Calculations on Co3Pt5 (P4/mmm) with DFT (PBEsol) yield a lowest optical phonon at the zone centre (negative if imaginary) of 54.28 cm⁻¹.
With PET-MAD-S 1.6 (machine-learned potential), we obtain for Pb2AgCuS2F2 (P-4m2) a lowest optical phonon at the zone centre (negative if imaginary) of -96.42 cm⁻¹.
Calculations on FePt2Ni4 (C2/m) with PET-OMat-S (machine-learned potential) yield a lowest optical phonon at the zone centre (negative if imaginary) of 94.70 cm⁻¹.
With SevenNet-l3i5 (machine-learned potential), we obtain for TiAg5 (Cmmm) a lowest optical phonon at the zone centre (negative if imaginary) of 88.76 cm⁻¹.